MnN in #194 / r2SCAN / Drude plasma energy ħΩ_p 4.50 eV / root-mean-square Fermi velocity 5.72 ×10⁵ m/s / ρλ 14.2 ×10⁻¹⁶ Ω m² / lowest free-carrier plasma energy 3.36 eV / max. plasma freq. 6.18 eV / ρ × λ (best axis) 8.75 ×10⁻¹⁶ Ω m²
Ba2Cu2Si in R-3m / r²SCAN+rVV10 / Drude plasma energy ħΩ_p 3.12 eV / root-mean-square Fermi velocity 6.36 ×10⁵ m/s / ρλ 34.7 ×10⁻¹⁶ Ω m² / lowest free-carrier plasma energy 1.80 eV / max. plasma freq. 3.60 eV / ρ × λ (best axis) 27.0 ×10⁻¹⁶ Ω m²
V<sub>6</sub>Ru<sub>5</sub>Pt in #71 / r2SCAN / Drude plasma energy ħΩ_p 4.35 eV / root-mean-square Fermi velocity 3.19 ×10⁵ m/s / ρλ 9.49 ×10⁻¹⁶ Ω m² / lowest free-carrier plasma energy 4.30 eV / max. plasma freq. 4.39 eV / ρ × λ (best axis) 8.91 ×10⁻¹⁶ Ω m²
CoPt<sub>2</sub> in #62 / r2SCAN / Drude plasma energy ħΩ_p 3.96 eV / root-mean-square Fermi velocity 3.63 ×10⁵ m/s / ρλ 13.3 ×10⁻¹⁶ Ω m² / lowest free-carrier plasma energy 3.66 eV / max. plasma freq. 4.40 eV / ρ × λ (best axis) 11.0 ×10⁻¹⁶ Ω m²
Ba3AsS in P21/m / r²SCAN+rVV10 / Drude plasma energy ħΩ_p 0.96 eV / root-mean-square Fermi velocity 2.78 ×10⁵ m/s / ρλ 157 ×10⁻¹⁶ Ω m² / lowest free-carrier plasma energy 0.25 eV / max. plasma freq. 1.54 eV / ρ × λ (best axis) 62.9 ×10⁻¹⁶ Ω m²
Ba<sub>2</sub>RhGe in #160 / r²SCAN+rVV10 / Drude plasma energy ħΩ_p 2.50 eV / root-mean-square Fermi velocity 3.01 ×10⁵ m/s / ρλ 28.5 ×10⁻¹⁶ Ω m² / lowest free-carrier plasma energy 0.79 eV / max. plasma freq. 3.01 eV / ρ × λ (best axis) 20.2 ×10⁻¹⁶ Ω m²
Hf<sub>5</sub>TiFe<sub>4</sub> in #123 / r2SCAN / Drude plasma energy ħΩ_p 2.82 eV / root-mean-square Fermi velocity 3.63 ×10⁵ m/s / ρλ 24.8 ×10⁻¹⁶ Ω m² / lowest free-carrier plasma energy 1.45 eV / max. plasma freq. 3.30 eV / ρ × λ (best axis) 18.4 ×10⁻¹⁶ Ω m²
Ca<sub>2</sub>InN<sub>2</sub> in #12 / r2SCAN / Drude plasma energy ħΩ_p 0.30 eV / root-mean-square Fermi velocity 1.17 ×10⁵ m/s / ρλ 674 ×10⁻¹⁶ Ω m² / lowest free-carrier plasma energy 0.18 eV / max. plasma freq. 0.37 eV / ρ × λ (best axis) 500 ×10⁻¹⁶ Ω m²
Ba6PtS in R-3 / r2SCAN / Drude plasma energy ħΩ_p 1.03 eV / root-mean-square Fermi velocity 2.37 ×10⁵ m/s / ρλ 118 ×10⁻¹⁶ Ω m² / lowest free-carrier plasma energy 1.01 eV / max. plasma freq. 1.06 eV / ρ × λ (best axis) 113 ×10⁻¹⁶ Ω m²
La<sub>6</sub>Al<sub>2</sub>C in #225 / r2SCAN / Drude plasma energy ħΩ_p 2.54 eV / root-mean-square Fermi velocity 3.78 ×10⁵ m/s / ρλ 31.0 ×10⁻¹⁶ Ω m²
Ba<sub>8</sub>RhAu<sub>2</sub> in #12 / r²SCAN+rVV10 / Drude plasma energy ħΩ_p 1.75 eV / root-mean-square Fermi velocity 2.77 ×10⁵ m/s / ρλ 47.3 ×10⁻¹⁶ Ω m² / lowest free-carrier plasma energy 1.59 eV / max. plasma freq. 1.87 eV / ρ × λ (best axis) 44.0 ×10⁻¹⁶ Ω m²
MnCo in #221 / r2SCAN / Drude plasma energy ħΩ_p 5.52 eV / root-mean-square Fermi velocity 4.26 ×10⁵ m/s / ρλ 7.50 ×10⁻¹⁶ Ω m²